First-principles data

Formula  Case  Method  Remark  Result
bare RuAl(110)  surface Ru atom (bonded to 6 Al and 4 Ru, and to Ti of the adsorbate; 0.1 Å below the adsorbate-free surface's top heavy atom) beside intact adsorbed TiF4, coverage 1.00 per nm²  RPBE ΔSCF on r²SCAN+rVV10 geometries  its lab check passed, but had no case like this; its calibration, in a metal, may not carry over  binding energy Eb of the ruthenium 3d5/2 level with respect to the Fermi energy after calibration to one experimental line 278.87 eV
adsorbate-free Ru(0001)  surface Ru atom (bonded to 9 Ru, and to C of the adsorbate; 0.1 Å above the adsorbate-free surface's top heavy atom; one of 3 alike) beside intact adsorbed CF, θ = 0.99 nm⁻²  RPBE ΔSCF on r²SCAN+rVV10 geometries  its lab check passed, but had no case like this  binding energy Eb of the ruthenium 3d5/2 level with respect to the Fermi energy after calibration to one experimental line 279.73 eV; ΔBE(Ru 3d5/2) vs. the substrate peak -0.26 eV